First-principles data

According to rev-vdW-DF2, the decomposition of SiF3CH3* into SiF2CH3* and F* over Ni/Si-terminated NiSi(010) (lattice constants ordered b < a < c) has a transition-state Si–F bond length for the bond being broken of 1.82 angstrom, an absolute value of the transition-state imaginary frequency, frozen slab of 124 cm⁻¹, a net Bader charge on the adsorbate in the activated complex of -0.41 e and a ΔZPE‡ (forward) of -0.04 eV.